Q: What does mBEEF give for Ti2Ag3Al3 (space group Pmmm) (at the lattice parameters of Ti2Zn3Al3)?
A: The N(E) within ~0.2 eV of E_F is 0.678 states/eV per atom.

Q: What does vdW-DF-cx give for Ir2Si (space group Fm-3m)?
A: The N(E) within ~0.2 eV of E_F is 0.843 states/eV per atom, the Fermi velocity averaged over the Fermi surface is 6.413 10⁵ m/s, the G_H is 63.15 GPa, the Young's modulus (Voigt–Reuss–Hill average) is 176.1 GPa, the Poisson's ratio (Voigt–Reuss–Hill average) is 0.395 and the v_L (polycrystal) is 4.852 km s⁻¹.

Task: estimate the optB88-vdW result for YPt2Pb (space group P63/mmc).
Answer: N(E) within ~0.2 eV of E_F 0.508 states/eV per atom

Q: What does HISS give for SrMg2Au2Al2 (space group R-3m)?
A: The N(E) within ~0.2 eV of E_F is 0.424 states/eV per atom.

In the lab, unstrained MnSn2 (CuAl2 (C16) type, I4/mcm) shows an ordered moment of 2.36 μB (for Mn, 77 K, neutron diffraction).
Q: What does PBEsol give for MnSn2 (space group I4/mcm) (+0.8% uniaxial strain along [001])?
A: The N(E) within ~0.2 eV of E_F is 0.544 states/eV per atom, the spin polarisation near the Fermi level is -32.50 %, the largest single-site spin moment (m_max) is 2.239 μB, the E_MCA (positive: easy axis, negative: easy plane) is -0.152 meV/atom, the magnetocrystalline anisotropy constant K (K > 0 for an easy axis) is -1.294 MJ/m³ and the orbital moment m_orb of the most strongly magnetic element is 0.035 μB.

Q: What does HSE06 give for V3B2 (space group P4/mbm) (-0.8% equibiaxial strain in (001))?
A: The N(E) within ~0.2 eV of E_F is 0.208 states/eV per atom.

Task: estimate the PBEsol result for RhCuAl2 (space group P4/mmm).
Answer: N(E) within ~0.2 eV of E_F 0.292 states/eV per atom, Fermi velocity averaged over the Fermi surface 7.309 10⁵ m/s, G_H 73.50 GPa, Young's modulus (Voigt–Reuss–Hill average) 192.2 GPa, elastic stiffness coefficient c11 230.9 GPa and elastic stiffness coefficient c12 131.0 GPa

Q: What does WC give for YCoIn5 (space group P4/mmm)?
A: The N(E) within ~0.2 eV of E_F is 0.363 states/eV per atom.

Q: What does r2SCAN give for V5Se4 (space group I4/m) (+2.25% equibiaxial strain in (001)) (remark: doubtful: the average over energy may be far from the value at the Fermi level itself, and can even change the other way)?
A: The N(E) within ~0.2 eV of E_F is 0.677 states/eV per atom.

Task: estimate the PBEsol result for MgRuCuZn (space group Pmmm) (+1.2% equibiaxial strain in (001)).
Answer: N(E) within ~0.2 eV of E_F 0.453 states/eV per atom, Fermi velocity averaged over the Fermi surface 4.145 10⁵ m/s, E_strained − E_unstrained 2.758 meV/atom and average in-plane stress (tensile positive) 2.902 GPa

Task: estimate the LAK result for YInCu2O2Se2 (space group P4mm).
Answer: N(E) within ~0.2 eV of E_F 0.171 states/eV per atom

Q: What does SG4 give for Ta2Ag (space group Fmmm)?
A: The N(E) within ~0.2 eV of E_F is 0.676 states/eV per atom and the Fermi velocity averaged over the Fermi surface is 4.518 10⁵ m/s.